Computed values

When Y2Ir2Ge [Immm] is calculated with DFT-r2SCAN, the bulk modulus is 138 GPa.
When defect chalcopyrite CdGa2Se4 is calculated with r²SCAN+rVV10, the shear modulus is 21 GPa and the Young's modulus is 55 GPa.
We ran r²SCAN+DMFT at 600 K with a fixed double counting, paramagnetic on Ge2 Ta1 Ti2 [#127] and found that its paramagnet's gap by DMFT is 0.0 eV, its mass enhancement by DMFT is 1.10, its electronic heat capacity coefficient γ by DMFT, per formula unit is 5.2 mJ/(mol K²), its largest instantaneous local moment along one axis by DMFT is 1.59 μB and its paramagnet's largest lasting local moment along one axis by DMFT is 0.08 μB.
We ran r²SCANh on Cl6 Cs2 Cu1 Mn1 [#139] and found that its calculated least direct gap is 1.44 eV, its density is 3.75 g/cm³ and its energy above competing phases is 19 meV/atom.
We ran DFT-r2SCAN on Cr2 Mg1 S4 [#227] and found that its shear modulus is 36 GPa and its Young's modulus is 95 GPa.
When Ga1 Gd1 Ge2 Zn1(10-12) surface [#156] is calculated with DFT-PBEsol, the surface energy is 0.9 J/m².
When Co2 Cu1 Ge2 [#187] is calculated with DFT-r2SCAN, the volume is 13 Å³ per atom.
We ran derived from AFQMC on cohesion (with the RPA's size correction) on BaCd2(PO4)2 [R-3] and found that its correlation contribution to the cohesive energy is 1.89 eV per atom.
When Mn2 O24 P6 Ti3 Zn1(11-26) surface [#146] is calculated with DFT-r2SCAN (remark: perhaps lowered by a distortion), the surface energy is 0.8 J/m².
When B2 MnZn(211) surface [#221] is calculated with DFT-r2SCAN, the work function is 4.3 eV.
When La12Ni6Pb [Im-3] is calculated with PBEsol+DMFT at 600 K with a fixed double counting, paramagnetic, the paramagnet's gap by DMFT is 0.0 eV, the mass enhancement by DMFT is 1.00, the electronic heat capacity coefficient γ by DMFT, per formula unit is 63.2 mJ/(mol K²), the largest instantaneous local moment along one axis by DMFT is 1.00 μB and the paramagnet's largest lasting local moment along one axis by DMFT is 0.00 μB.
We ran r²SCAN+DMFT at 600 K with a fixed double counting on Al2 B2 Mn3 [#65] (double counting: fixed, kelvin: 600) and found that its magnetic ions' share of the states at the poorer edge of the gap by DMFT, taken as 0 if there is no gap or a wide band sets it is 0.00 %.